Computed values

## thermal Ir ALD recipe on Ir(111) with Ir(HFAC)(CO)2 dosed first and H2O2 second, doses: 10 Pa for 2 s then 100 Pa for 10 s, with 5 s purges, hfac: hexafluoroacetylacetonate
a mean-field microkinetic model on rev-vdW-DF2 (worse than guessing on published processes) results
remark: this model missed its lab check; the model has no sink for the precursor's carbon, so any that stays limits growth; etching; that may be false, as this functional puts deposition too far uphill; the outcome rests on a by-product's vapour pressure, which is very unsure; etching may be this functional's error
net number of Ir atoms deposited per unit area per cycle at 400 °C: -3.3 atoms/nm²